Crystal; Space group; Method; Density of states within about 0.2 eV of the Fermi energy [states/eV per atom]
Ti5In4Al; P4/mmm; GGA-PBEsol; 0.882